YSb5O12 in R-3m | PBEsol | volume 14 Å³/atom
Hg2Sr in P6/mmm | r2SCAN | formation energy -0.6 eV/atom
TiBiSc2O6 in R32 | MACE-MPA-0 (machine-learned potential) (remark: without LO-TO splitting) | highest zone-center phonon 630 cm-1
Al6NP3Sb2 in P3m1 | r2SCAN | volume 21 Å³/atom
MgLi4 in C2/m, +3% biaxial strain parallel to (001) | LDA (VWN) | calculated band gap 0.0 eV
SnGeS2Se2 in Pm, +1.6% uniaxial strain along [001] | PBE+D3(BJ) | lattice constant a 5.830 Å | lattice constant b 3.622 Å | lattice constant c 6.410 Å | density 5.072 g/cm³ | mean distance to the nearest neighbour 2.537 Å | shortest distance from Se to its first shell of neighbours 2.564 Å
In2F in P-3m1 | PET-MAD-S 1.6 (machine-learned potential) | volume 21 Å³/atom
K4GeCS6 in P-62m | PBE | electron effective mass 1.14 m_e
MoReSe4, sheet, +2% biaxial strain in its plane | PBEsol | work function 4.4 eV
GeSi5C6 in P31m, +1% biaxial strain in the (10-10) plane | LDA | calculated band gap 2.2 eV
ordered Sc0.5Al0.5N in Pmmn | RPBE | volume 10 Å³/atom
RuFe7 in Im-3m | r2SCAN | magnetic moment 2.5 μB/atom
Rh6ScC2S2 in Pm, in the ScRh6C2Se2 lattice | rSCAN | density of states within about 0.4 eV of the Fermi level 0.546 states/eV per atom
Zr10MnSnAs4 in I422 | PBE | lattice constant a 10.77 Å | lattice constant c 5.494 Å
InBi2N3 in I4/mmm | LAK (remark: doubtful: so small a gap may close between the k-points) | calculated band gap 0.0 eV
TiGeSi2O8 in P3m1, at 10 GPa | r2SCAN | hole mass (harmonic mean over directions) 1.798 m_e